Simulation summary

rhombohedral BiCr3(BO3)4 (R32) by r²SCAN+U and HSE06 (remark: signs depend on the cell's orientation) → piezoelectric strain coefficient (d11) 2.0 pC/N, piezoelectric strain coefficient (d14) -5.0 pC/N
monoclinic VAs2O7 (P2_1) by r²SCAN+U and HSE06 (remark: signs depend on the cell's orientation) → piezoelectric strain coefficient (d34) -9.9 pC/N, piezoelectric strain coefficient (d36) -6.0 pC/N
rhombohedral CdZnTeSe (R3m) by r²SCAN+rVV10 and r²SCAN (remark: signs depend on the cell's orientation) → piezoelectric strain coefficient (d15) 2.9 pC/N, piezoelectric strain coefficient (d22) 1.1 pC/N, piezoelectric strain coefficient (d31) 1.1 pC/N, piezoelectric strain coefficient (d33) -2.2 pC/N
tetragonal Mg2CdZn2Te5 (I-4m2) by r²SCAN+rVV10 and r²SCAN (remark: signs depend on the cell's orientation) → piezoelectric strain coefficient (d15) -3.6 pC/N, piezoelectric strain coefficient (d31) -1.0 pC/N
tetragonal MgZn2BeO4 (I-42m) by r2SCAN (remark: signs depend on the cell's orientation) → piezoelectric strain coefficient (d14) -6.7 pC/N, piezoelectric strain coefficient (d36) -10.5 pC/N
monoclinic KGdGeS4 (P2_1) by r²SCAN+rVV10 and HSE06 (remark: signs depend on the cell's orientation) → piezoelectric strain coefficient (d14) -1.0 pC/N, piezoelectric strain coefficient (d16) -3.4 pC/N, piezoelectric strain coefficient (d21) 1.6 pC/N, piezoelectric strain coefficient (d22) 5.0 pC/N, piezoelectric strain coefficient (d23) -4.5 pC/N, piezoelectric strain coefficient (d25) 0.8 pC/N
Te2SO4F6 (P212121) by r2SCAN (remark: signs depend on the cell's orientation) → piezoelectric strain coefficient (d14) -21.4 pC/N, piezoelectric strain coefficient (d25) -13.3 pC/N, piezoelectric strain coefficient (d36) -19.8 pC/N
rhombohedral YScCr2O6 (R3) by r²SCAN+U and HSE06 (remark: signs depend on the cell's orientation) → piezoelectric strain coefficient (d11) -1.9 pC/N, piezoelectric strain coefficient (d14) 0.3 pC/N, piezoelectric strain coefficient (d15) -1.5 pC/N, piezoelectric strain coefficient (d22) 1.9 pC/N, piezoelectric strain coefficient (d31) 2.6 pC/N, piezoelectric strain coefficient (d33) -13.2 pC/N
monoclinic NaDyNiWO6 (P2_1) by r²SCAN+U and HSE06 (remark: signs depend on the cell's orientation) → piezoelectric strain coefficient (d14) 0.7 pC/N, piezoelectric strain coefficient (d16) 2.6 pC/N, piezoelectric strain coefficient (d21) 1.6 pC/N, piezoelectric strain coefficient (d22) 0.8 pC/N, piezoelectric strain coefficient (d23) 0.8 pC/N, piezoelectric strain coefficient (d25) -2.4 pC/N
monoclinic YTiO3 (Cc) by r²SCAN+U and HSE06 (remark: signs depend on the cell's orientation) → piezoelectric strain coefficient (d11) -6.8 pC/N, piezoelectric strain coefficient (d12) 1.4 pC/N, piezoelectric strain coefficient (d13) 2.6 pC/N, piezoelectric strain coefficient (d15) -4.0 pC/N, piezoelectric strain coefficient (d24) 6.7 pC/N, piezoelectric strain coefficient (d26) -7.2 pC/N
orthorhombic NaSi2O4(OH)·H2O (Fdd2) by r2SCAN (remark: signs depend on the cell's orientation) → piezoelectric strain coefficient (d15) 2.1 pC/N, piezoelectric strain coefficient (d24) -1.9 pC/N, piezoelectric strain coefficient (d31) -1.3 pC/N, piezoelectric strain coefficient (d32) 0.9 pC/N, piezoelectric strain coefficient (d33) -2.9 pC/N
rhombohedral MgMn5O7F (R3m) by r²SCAN+U and HSE06 (remark: signs depend on the cell's orientation) → piezoelectric strain coefficient (d15) -5.1 pC/N, piezoelectric strain coefficient (d22) -1.5 pC/N, piezoelectric strain coefficient (d31) 0.1 pC/N, piezoelectric strain coefficient (d33) -0.9 pC/N
rhombohedral Ba6Mn5O15 (R32) by r²SCAN+U and HSE06 (remark: signs depend on the cell's orientation) → piezoelectric strain coefficient (d11) 2.7 pC/N, piezoelectric strain coefficient (d14) 0.5 pC/N
trigonal InCrVF6 (P312) by r²SCAN+U and HSE06 (remark: signs depend on the cell's orientation) → piezoelectric strain coefficient (d14) 0.3 pC/N, piezoelectric strain coefficient (d22) -3.1 pC/N
monoclinic Ca4MgNi3Si8O24 (C2) by r²SCAN+U and HSE06 (remark: signs depend on the cell's orientation) → piezoelectric strain coefficient (d14) -0.6 pC/N, piezoelectric strain coefficient (d16) -0.1 pC/N, piezoelectric strain coefficient (d21) 0.1 pC/N, piezoelectric strain coefficient (d22) -0.3 pC/N, piezoelectric strain coefficient (d23) 0.1 pC/N, piezoelectric strain coefficient (d25) -0.1 pC/N
FeCr2SeS3 (Cm) by r²SCAN+U and HSE06 (remark: signs depend on the cell's orientation) → piezoelectric strain coefficient (d31) 0.9 pC/N, piezoelectric strain coefficient (d32) 0.2 pC/N, piezoelectric strain coefficient (d33) -0.8 pC/N, piezoelectric strain coefficient (d35) -0.5 pC/N